First-principles data

Formula  Symmetry  System  Functional  Remark  Result
diffusion of the pair of substitutional Mg and a vacancy on Al sites in bulk CsCl-type IrAl  -  -  DFT (PBEsol)  not checked against measurements  Em 2.78 eV
cubic Al3Sc (scandium trialuminide)  Pm-3m  vacancy-mediated Hf diffusion, from substitutional Hf on the Al sublattice plus an Al vacancy, the most stable pair having Hf on an Sc site  PBEsol on r2SCAN geometries  not checked against measurements; an upper bound; activation energies built on it missed their lab check  migration energy for three-dimensional diffusion 1.31 eV; highest saddle-point energy for solute jumps, relative to the most stable solute–vacancy pair 0.79 eV
cubic RuAl (ruthenium aluminide)  Pm-3m  vacancy-mediated W diffusion, from substitutional W on the Ru sublattice plus an Ru vacancy, the most stable pair having W on an Al site  PBEsol on r2SCAN geometries  not checked against measurements; an upper bound; activation energies built on it missed their lab check  migration energy for three-dimensional diffusion 2.78 eV; highest saddle-point energy for solute jumps, relative to the most stable solute–vacancy pair 2.36 eV
cubic Al (aluminum)  Fm-3m  vacancy-mediated W diffusion, Al-site substitutional–vacancy pair, vacancy also on the Al site  PBEsol on r2SCAN geometries  not checked against measurements  migration energy for three-dimensional diffusion 2.49 eV; highest saddle-point energy for solute jumps, relative to the most stable solute–vacancy pair 2.49 eV; solute–vacancy binding energy (positive = attractive) 0.04 eV
cubic ScAl  Pm-3m  vacancy-mediated Si diffusion, Al-site substitutional–vacancy pair, vacancy also on the Al site  optB86b-vdW on r2SCAN geometries  not checked against measurements; the whole cell distorts, so it may depend on the cell's size; an upper bound; activation energies built on it missed their lab check  migration energy for three-dimensional diffusion 2.54 eV; highest saddle-point energy for solute jumps, relative to the most stable solute–vacancy pair 2.18 eV
trigonal W2C (ditungsten carbide)  P-31m  vacancy-mediated Ga diffusion, W-site substitutional–vacancy pair, vacancy also on the W site  r2SCAN meta-GGA  not checked against measurements; activation energies built on it missed their lab check  activation energy for migration in the [001] direction 3.27 eV; upper limit on the migration energy for diffusion in all three dimensions 3.63 eV; highest saddle-point energy for solute jumps, relative to the most stable solute–vacancy pair 2.75 eV
orthorhombic TiSi (titanium monosilicide)  Pnma  Cu interstitial migration, b < c < a  PBEsol on r2SCAN geometries  not checked against measurements  activation energy for migration in the [010] direction 2.17 eV; migration energy for three-dimensional diffusion 2.53 eV; transition-state solution energy of Cu, highest saddle, vs. elemental bulk Cu 4.70 eV
beta-silicon carbide  -  diffusion of the Ge_{Si}-V_{Si} complex, path: the lowest for long-range travel, charge -1  HSE06 hybrid DFT  a change of spin could lower the barrier; not checked against measurements  migration energy 3.69 eV
cubic RuSi (ruthenium monosilicide)  Pm-3m  Fe interstitial migration  r2SCAN meta-GGA  not checked against measurements  migration energy for three-dimensional diffusion 0.21 eV; transition-state solution energy of Fe, highest saddle, vs. elemental bulk Fe 6.57 eV
hexagonal Re (rhenium)  P63/mmc  vacancy-mediated Ir diffusion, Re-site substitutional–vacancy pair, vacancy also on the Re site  RPBE on r2SCAN geometries  not checked against measurements  migration energy for three-dimensional diffusion 2.26 eV; highest saddle-point energy for solute jumps, relative to the most stable solute–vacancy pair 2.26 eV; solute–vacancy binding energy (positive = attractive) 0.04 eV
Ta2AlC  P63/mmc  Ti migration by the vacancy mechanism, starting from Ti on Al's site and a vacancy of Al, whose lowest pair has Ti moved to Ta's site  PBEsol on r2SCAN geometries  not checked against measurements; activation energies built on it missed their lab check  in-plane migration barrier, (001) plane 1.29 eV; highest saddle-point energy for solute jumps, relative to the most stable solute–vacancy pair 1.29 eV
diffusion of the pair of substitutional Ni and a vacancy on Si sites in bulk C11b WSi2  -  -  r2SCAN meta-GGA  not checked against measurements  Em 0.53 eV
hexagonal MoC (molybdenum monocarbide)  P-6m2  vacancy-mediated Y diffusion, Mo-site substitutional–vacancy pair, vacancy also on the Mo site  optB86b-vdW on r2SCAN geometries  not checked against measurements; activation energies built on it missed their lab check  in-plane migration barrier, (001) plane 3.58 eV; upper limit on the migration energy for diffusion in all three dimensions 3.71 eV; highest saddle-point energy for solute jumps, relative to the most stable solute–vacancy pair 1.22 eV
W  Im-3m  Be migration by the vacancy mechanism, on W's site, paired with a vacancy of W  r2SCAN meta-GGA  not checked against measurements  migration energy for three-dimensional diffusion 1.89 eV; highest saddle-point energy for solute jumps, relative to the most stable solute–vacancy pair 0.34 eV; solute–vacancy binding energy (positive = attractive) 0.09 eV
ZrC  Fm-3m  Fe migration by the vacancy mechanism, on Zr's site, paired with a vacancy of Zr  r2SCAN meta-GGA  not checked against measurements; a lower path may be missing; activation energies built on it missed their lab check  migration energy for three-dimensional diffusion 4.24 eV; highest saddle-point energy for solute jumps, relative to the most stable solute–vacancy pair 4.04 eV
tetragonal Ta (tantalum)  P42/mnm  Li interstitial migration  RPBE on r2SCAN geometries  not checked against measurements; activation energies built on it missed their lab check  activation energy for migration in the [001] direction 0.71 eV; migration energy for three-dimensional diffusion 0.76 eV
orthorhombic RhSi (rhodium silicide)  Pnma  vacancy-mediated Ru diffusion, substitutional on the Rh site, paired with a Rh vacancy, b < a < c setting  PBEsol on r2SCAN geometries  not checked against measurements; activation energies built on it missed their lab check  activation energy for migration in the [010] direction 2.90 eV; upper-bound migration barrier for diffusion in the (001) plane 3.07 eV; upper limit on the migration energy for diffusion in all three dimensions 3.87 eV; highest saddle-point energy for solute jumps, relative to the most stable solute–vacancy pair 2.90 eV
InP (indium phosphide)  -  Sn interstitial migration, path: the lowest for long-range travel, charge 0  HSE06 hybrid DFT  -  migration energy 0.86 eV
hexagonal TaSi2 (tantalum disilicide)  P6222  Cd interstitial migration  r2SCAN meta-GGA  not checked against measurements  activation energy for migration in the [001] direction 1.28 eV; migration energy for three-dimensional diffusion 1.31 eV; transition-state solution energy of Cd, highest saddle, vs. elemental bulk Cd 7.51 eV
MoP  P-6m2  Pt migration by the vacancy mechanism, on P's site, paired with a vacancy of P  optB86b-vdW on r2SCAN geometries  not checked against measurements; activation energies built on it missed their lab check  in-plane migration barrier, (001) plane 1.71 eV; upper limit on the migration energy for diffusion in all three dimensions 3.70 eV; highest saddle-point energy for solute jumps, relative to the most stable solute–vacancy pair 1.43 eV
NbN  P-6m2  Sn migration by the vacancy mechanism, on Nb's site, paired with a vacancy of Nb  optB86b-vdW on r2SCAN geometries  not checked against measurements; activation energies built on it missed their lab check  in-plane migration barrier, (001) plane 3.19 eV; upper limit on the migration energy for diffusion in all three dimensions 3.36 eV; highest saddle-point energy for solute jumps, relative to the most stable solute–vacancy pair 1.24 eV
Nb (niobium)  -  vacancy-mediated vanadium diffusion on the Nb sublattice, path: the lowest for long-range travel  RPBE  an unconfirmed saddle  migration energy 0.83 eV
orthorhombic Ni2Si (dinickel silicide)  Pnma  Ga interstitial migration, lattice parameters b < a < c  PBEsol on r2SCAN geometries  not checked against measurements; a lower path may be missing  activation energy for migration in the [010] direction 1.28 eV; migration energy for three-dimensional diffusion 1.48 eV; transition-state solution energy of Ga, highest saddle, vs. elemental bulk Ga 4.89 eV; direct interstitial hopping barrier (no intermediate substitutional configuration) 0.64 eV
tetragonal NbAl3 (niobium trialuminide)  I4/mmm  vacancy-mediated Sc diffusion, Al-site substitutional–vacancy pair, vacancy also on the Al site  PBEsol on r2SCAN geometries  not checked against measurements; activation energies built on it missed their lab check  in-plane migration barrier, (001) plane 1.20 eV; upper limit on the migration energy for diffusion in all three dimensions 1.70 eV; highest saddle-point energy for solute jumps, relative to the most stable solute–vacancy pair 0.28 eV